{"formula": "Si (silicon)", "case": "boron at a substitutional site paired with a native silicon interstitial, charge 0, spin 1/2, about Cs symmetry, nucleus: Si with 4 Si at 2.34 to 2.35 Å, 3.48 Å from the atom with the most spin, mean of 2 alike", "xc": "r2SCAN on HSE06 geometries", "remark": "this charge is never the stable one", "net spin on the atom (in its Voronoi cell) [electrons]": 0.031}